[r²SCAN] ordered PdCd0.5Hg1.5Al (space group Pm) (remark: doubtful: it includes the strain energy of another functional's geometry): excess enthalpy over a mechanical mixture of Pm PdCd2Al and Pm PdHg2Al = -12.24 meV per atom